a-In–Ga–Zn–O with cation ratio In:Ga:Zn = 2:1:2, O atom (bonded to 1 Ga and 2 Zn; 3.16 Å from the defect) at an O vacancy holding one H (charge +1; as H on metal; the missing O was bonded to 2 In and 1 Zn; nearest metals In at 2.0 Å, Zn at 2.1 Å, In at 2.1 Å, Zn at 2.9 Å and Ga at 3.6 Å) by HSE06 on r2SCAN geometries (remark: such values missed their lab check; a learned potential made the glass) -> NQCC C_Q for ¹⁷O 4.42 MHz
amorphous In-Zn mixed oxide with a molar In-to-Zn ratio of 2:1, O atom (bonded to 4 In; 3.34 Å from the defect) at interstitial H (charge -1; as a hydroxyl; nearest metals In at 2.2 Å, In at 2.5 Å, Zn at 2.5 Å, In at 2.9 Å and Zn at 3.2 Å) by r2SCAN (remark: such values missed their lab check; a learned potential made the glass; it may ionize in a larger cell; metals trap two of the electrons, and in HSE06 such forms are almost never as stable as charge +1) -> NQCC C_Q for ¹⁷O 1.56 MHz, electric-field-gradient (EFG) asymmetry η 0.29
amorphous In-Ga-Zn oxide (In:Ga:Zn = 2:3:1), O atom (bonded to 2 In and 2 Zn; 2.91 Å from the defect) at an O vacancy (charge 0; the missing O was bonded to 3 In; nearest metals In at 1.8 Å, In at 2.0 Å, In at 2.5 Å, Zn at 3.4 Å and Ga at 3.5 Å) by LAK on r2SCAN geometries (remark: such values missed their lab check; a learned potential made the glass) -> NQCC C_Q for ¹⁷O 2.47 MHz
a-In–Ga–Zn–O with cation ratio In:Ga:Zn = 1:3:2, O atom (bonded to 2 Ga and 1 Zn; 3.87 Å from the defect) at an O vacancy (charge 0; the missing O was bonded to 2 Ga and 1 Zn; nearest metals Ga at 1.5 Å, Ga at 1.6 Å, Zn at 1.9 Å, Ga at 3.5 Å and Zn at 3.5 Å) by HSE06 on r2SCAN geometries (remark: such values missed their lab check; a learned potential made the glass) -> NQCC C_Q for ¹⁷O 5.88 MHz